First-principles data

Within DFT (PBEsol), one adsorbed zirconium atom at a step with a triangular microfacet (B type) on the (111) surface of rhodium (remark: the same calculation in r2SCAN+rVV10 missed its lab check on barriers) is found to have a terrace hopping barrier, upper terrace of 0.292 eV, an Ed for hopping along the lower side of the step edge of 0.326 eV, a hopping barrier for interlayer transport down the step, measured from the upper-edge site of 0.953 eV, an Ehrlich–Schwoebel barrier for hopping (step-descent saddle energy minus terrace saddle energy) of 0.827 eV, a step-edge exchange barrier for downward transport, referenced to the adatom at the upper edge of 0.326 eV and a Schwoebel barrier for exchange at the step edge (descent saddle less terrace saddle) of 0.200 eV.
a single Ag adatom at an A step (with a square microfacet) of Al(111) was studied in RPBE (remark: the same calculation in r2SCAN+rVV10 missed its lab check on barriers), where its terrace hopping barrier, upper terrace equals 0.089 eV, its Ed for hopping along the lower side of the step edge equals 0.290 eV, its hopping barrier for interlayer transport down the step, measured from the upper-edge site equals 0.082 eV, its Ehrlich–Schwoebel barrier for hopping (step-descent saddle energy minus terrace saddle energy) equals -0.084 eV, its step-edge exchange barrier for downward transport, referenced to the adatom at the upper edge equals 0.106 eV and its Schwoebel barrier for exchange at the step edge (descent saddle less terrace saddle) equals -0.061 eV.